Simulation summary

Crystal  Symmetry  Method  Shear modulus (Hill average) [GPa]  Young's modulus (Hill average) [GPa]  Poisson's ratio (Hill average)  Longitudinal speed of sound in a polycrystal [km/s]  Transverse speed of sound in a polycrystal [km/s]  Elastic Debye temperature [K]
orthorhombic TiNbCo₅Pt  Pmm2, no. 25  PET-OMat-S (machine-learned potential)  112.8  282.9  0.254  5.704  3.276  467.4